{"formula": "RuCuZn2", "sg": "Fm-3m", "xc": "DFT-PBEsol", "density of states N(E) averaged over approximately E_F ± 0.2 eV [states/eV per atom]": 0.304, "Fermi velocity averaged over the Fermi surface [10⁵ m/s]": 6.109, "modulus of rigidity (Hill average) [GPa]": 56.25, "modulus of elasticity (Hill average) [GPa]": 152.4, "elastic stiffness c11 [GPa]": 204.2, "elastic stiffness c12 [GPa]": 160.6}
{"formula": "Al2PAs", "sg": "R-3m", "case": "(11-20) surface, 9.0 Å film", "xc": "DFT (LDA)", "remark": "doubtful: it includes the strain energy of another functional's geometry", "surface energy [J m-2]": 1.0}
{"formula": "intermetallic CaTaIr(101)", "sg": "P4/nmm", "case": "15.0 Å film", "xc": "DFT-PBEsol", "surface energy [J m-2]": 1.7}
{"formula": "gamma′-AlCu3", "case": "Bi-for-Al substitution, 1 out of 8", "xc": "DFT-PBEsol", "density of states N(E) averaged over approximately E_F ± 0.4 eV [states/eV per atom]": 0.304}